Calculations on LaMn2Ge2 (I4/mmm) with DFT-PBE yield a volume of 18.3 Å³/atom.
With r²SCAN+D3(BJ), we obtain for PdTa₂Se₅ (Cmcm, orthorhombic) a volume of 22.9 Å³/atom.